r²SCANh run on Al4CO4 [P2_1, No. 4] finished: magnetic moment per atom = 0.0 μB/atom
r2SCAN run on Hf23TiO24N16(021) [Pmm2, No. 25] finished: specific surface energy = 1.2 J m-2
r2SCAN run on Tl2AgAuHfTe4 [Pccm, No. 49], neutral Ag vacancy, Ag-rich limit finished: ΔE_f = 0.8 eV
G₀W₀@r²SCAN (with r²SCAN's spin-orbit coupling added) run on Ba4V2O8Te [R-3m, No. 166] finished: calculated E_g^dir (G0W0+SOC) = 3.77 eV, calculated offset of the smallest direct gap above the band gap in G0W0 with SOC = 0.00 eV
HSE06+D3 run on PbThO4 [P2_1/c, No. 14], elements: metals finished: lowest antisite pair formation energy = 0.97 eV
r2SCAN run on CaMn2GaSiTe6 [P31c, No. 159] finished: ρ = 5.33 g cm⁻³, E_coh = 3.28 eV atom⁻¹, electronic DOS g(E_F) = 0.214 per eV per atom
HSE06 run on Pb2GeO6 [P4_2/mnm, No. 136] finished: calculated bandgap = 0.7 eV
r²SCAN+U run on Ti3V2W(PO4)6 [R3] finished: G-modulus = 59 GPa, Young's modulus = 155 GPa
G₀W₀@r²SCAN run on AlN [Pm-3n, No. 223] finished: calculated E_g,dir − E_g (G0W0, no excitonic effects) = 0.00 eV
r²SCAN+U run on VO2(M1) (remark: the magnetic order is undecided) finished: largest site-resolved magnetic moment = 0.82 μ_B, μ_0M = 0.39 T, FM stabilisation energy against the most favourable competing order = 0.0 meV per magnetic atom
r2SCAN run on MgNi26Pd2In8Ga3N8 [Pm] finished: ΔE_f = -0.2 eV atom⁻¹
r2SCAN run on SrCaBN2Cl [Pnma, No. 62] finished: ΔE_f = -1.7 eV atom⁻¹
r²SCAN+rVV10 run on Mo3Sb4Te3 [Im-3m] finished: ΔE_f = -0.1 eV atom⁻¹
r2SCAN run on V3WRe5Al(118) [I4/mmm, No. 139] finished: specific surface energy = 3.5 J m-2
HSE06 run on ScSbO3 [R3m, No. 160] finished: magnetic moment per atom = 0.0 μB/atom
r²SCAN+U run on Cu2As2O7 [C2/c, No. 15] finished: magnetic moment per atom = 0.0 μB/atom